Calculated properties

Crystal  Space group  Theory  Volume per atom [A^3/atom]
SrIrSb2  Cmcm, no. 63  r²SCAN+rVV10  25.7